* Li2TaNbO6 [R3]: PBE calculated smallest direct gap 3.548 eV